First-principles data

Compound; Symmetry; Case; Method; Computed band gap [eV]
Bi5Sb3S12; Pm; -; PBE0@PBE; 2.5
Li4ZrCO6; C2; at 16 GPa; r²SCAN; 4.9